First-principles data

We ran HSE on Na at the Sr position adjacent to Na at the Sr position in tetragonal strontium titanate [I4/mcm] (defect charge -1, electron spin 1/2, point symmetry ~C1) (remark: this charge is never the stable one; some of the distortion may be the host's own) and found that its net spin on all the Na atoms is 0.00 electrons, its net spin on all the O atoms is 1.08 electrons, its net spin on all the Sr atoms is -0.01 electrons and its net spin on all the Ti atoms is -0.07 electrons.